Computed values

Calculations on gaseous Sr(allyl)2 (name: bis(allyl)strontium) with ωB97X-D3(BJ) yield a ZPE correction of 3.705 eV.
Calculations on free-standing 2H-WSe<sub>2</sub> monolayer with Ir at the W site with r2SCAN+rVV10 (remark: not checked against measurements) yield a neutral formation energy relative to fcc Ir and bcc W of 3.27 eV.
With DD-PBE0 on HSE06 geometries, we obtain for an yttrium vacancy in cubic Y<sub>2</sub>O<sub>3</sub> (Ia-3) (charge 0, spin 1/2, on the Y site with 6 O at a mean 2.28 Å, about C2 symmetry, nucleus: O with 1 O at 1.32 Å and 2 Y at 2.57 to 2.61 Å, with the most spin, mean of 2 alike) (remark: the sign means little, as η is near 1) an e²qQ/h for ¹⁷O of 15.0 MHz.
Calculations on a Zn atom (bonded to 4 O; 3.26 Å from the defect) at an O vacancy (charge +2; the missing O was bonded to 1 Ga and 3 Zn; nearest metals Ga at 2.1 Å, Zn at 2.2 Å, Zn at 2.3 Å, Zn at 2.7 Å and Zn at 3.2 Å) in amorphous 2:1:2 indium-gallium-zinc oxide with LAK on r2SCAN geometries (remark: such values missed their lab check; a learned potential made the glass; includes a lasting rearrangement of the glass) yield a ⁶⁷Zn quadrupole coupling constant (C_Q) of 24.1 MHz.